Calculated properties

Q: What does r2SCAN+rVV10 give for Ge1 Sb2 Se4 [R3m] (remark: doubtful: the gap is so narrow that the bands may be inverted)?
A: The hole effective mass mh* harmonically averaged over directions is 0.189 m0.